Simulation summary

r2SCAN shifted to the HSE06 gap run on Nd4N2S3 (space group C2/m) (remark: 4f levels left out) finished: theoretical absorption edge offset above E_g = 0.86 eV, direct absorption edge (α = 10 μm⁻¹) = 3.33 eV, direct contribution to the absorption coefficient at 589 nm = 0.23 per μm, limiting efficiency of a 0.5-micrometre-thick solar cell based on the direct absorption spectrum = 8.2 %
r2SCAN+rVV10 run on AmTe2O5Br (space group I4/mmm) finished: number of electrons in occupied 6d states per Am atom = 1.0, barycentre of the filled part of the Am 6d band referenced to the valence band edge E_v = -4.54 eV, number of electrons in occupied 5f states per Am atom = 6.2, barycentre of the filled part of the Am 5f band referenced to the valence band edge E_v = -0.85 eV, number of electrons in occupied 5s states per Te atom = 1.5, barycentre of the filled part of the Te 5s band referenced to the valence band edge E_v = -9.86 eV
r2SCAN+rVV10 run on Ca2AuP (space group R-3m) finished: cell volume per atom = 26 A^3/atom
r2SCAN run on Ti7Bi2 (space group P-62m) finished: ε_2 at 0.5 eV excluding the intraband (Drude) term = 59, ε_2 at 0.75 eV excluding the intraband (Drude) term = 49, ε_2 at 1 eV excluding the intraband (Drude) term = 39, ε_2 at 1.25 eV excluding the intraband (Drude) term = 34, ε_2 at 1.5 eV excluding the intraband (Drude) term = 29, ε_2 at 2 eV excluding the intraband (Drude) term = 24
r2SCAN+rVV10 run on Ca3Bi4 (space group Cmcm) finished: avg. Bader charge (Ca) = 1.38 e, avg. Bader charge (Bi) = -1.04 e
r2SCAN run on BiFeOTe2 (space group P1) finished: normalized volume derivative of the magnetic moment, (V/M)(dM/dV) = 0.26, bulk modulus under hydrostatic loading = 24.9 GPa
r2SCAN run on Mn2Al3Si (space group Fd-3m) finished: partial DOS of Mn 3d states at E_F per eV and Mn atom = 0.56, partial DOS of Al 3p states at E_F per eV and Al atom = 0.11, partial DOS of Si 3p states at E_F per eV and Si atom = 0.11
r2SCAN run on Mg5WIr6 (space group Immm) finished: CIELAB lightness L* = 78, CIE a* = -1, CIE b* = 0.00, metric chroma C*_ab = 2
r2SCAN run on Tm2ReB6 (space group Pbam) finished: mean interband ε″ (800–2500 nm) = 18
r2SCAN run on MgPdCuAg (space group F-43m) finished: avg. Bader charge (Mg) = 1.59 e, avg. Bader charge (Pd) = -0.99 e, avg. Bader charge (Cu) = -0.02 e, avg. Bader charge (Ag) = -0.59 e
r2SCAN run on VFe2Ir (space group P4/mmm) finished: total magnetic moment per atom = 0.9 Bohr magnetons per atom
r2SCAN run on Hf2ZrRhAu2Al3 (space group Amm2) finished: Re ε_r at 633 nm wavelength = 1.1, imaginary part of the dielectric function at 633 nm = 20
r2SCAN run on Y4Co3Ni (space group Pmm2) finished: modulus of rigidity (G) = 28.0 GPa, Young modulus = 74.0 GPa, Poisson's coefficient ν = 0.32, density ρ = 5.93 g cm⁻³, bulk modulus under hydrostatic loading = 68.5 GPa, elastic anisotropy index Aᵁ = 0.74
r2SCAN run on ScMg4 (space group I4/mmm) finished: avg. Bader charge (Sc) = 0.75 e, avg. Bader charge (Mg) = -0.19 e
r2SCAN run on LiAc(CN2)2 (space group P21/m) finished: cell volume per atom = 14 A^3/atom
r2SCAN run on FePd5Al2 (space group Pbam) finished: total magnetic moment per atom = 0.5 Bohr magnetons per atom
r2SCAN run on Y2RhAu (space group P4/mmm) finished: mean Bader atomic volume of yttrium = 15.1 Å3, mean Bader atomic volume of rhodium = 26.9 Å3, mean Bader atomic volume of gold = 29.0 Å3
r2SCAN run on Zr4AuGaC2 (space group P-6m2) finished: electronic density of states N(E_F) with SO coupling = 0.65 per eV per atom
r2SCAN+rVV10 run on La4As3 (space group I-43d) finished: bulk modulus K = 68 GPa
r2SCAN run on Ag2ZnSn (space group P4/mmm) finished: mean Bader atomic volume of silver = 19.2 Å3, mean Bader atomic volume of zinc = 13.6 Å3, mean Bader atomic volume of tin = 23.5 Å3
r2SCAN run on TiNbCAs (space group P-6m2) finished: ω_p = 2.25 eV, rms band velocity at the Fermi level = 3.37 ×10⁵ m/s, ρ_0λ product = 37.9 ×10⁻¹⁶ Ω m², ω_p,min = 2.11 eV, highest plasma frequency ω_p in any direction = 2.32 eV, electrical resistivity times electron mean free path (ρ·λ) for transport along the best axis = 35.5 ×10⁻¹⁶ Ω m²
r2SCAN run on Nb2Ni12P7 (space group P-6) finished: 450 nm reflectance = 46 %, 550 nm reflectance = 48 %, 633 nm reflectance = 52 %, 650 nm reflectance = 53 %
r2SCAN+rVV10 run on K2HgS2 (space group Pbcm) finished: bulk/shear modulus ratio = 2.06, longitudinal elastic wave velocity (v_l) = 2.94 km s⁻¹, speed of sound (transverse waves) = 1.60 km s⁻¹, average elastic wave velocity v_m = 1.78 km s⁻¹, Debye temp. = 171 K, κ_min = 0.36 W/mK
r2SCAN+U run on Pb4Fe3O8Cl (space group P4/mmm) finished: ΔE to next VB (same spin) = 0.00 eV